Calculations on RhCu7 [Fm-3m, #225] with r2SCAN meta-GGA yield a D(EF) of 0.46 per eV per atom.
Calculations on Y4ScTe5 [I4/mmm, #139] with r2SCAN+rVV10 yield a Bader partial charge averaged over Y sites of 1.57 e, a Bader partial charge averaged over Sc sites of 1.57 e and a Bader partial charge averaged over Te sites of -1.57 e.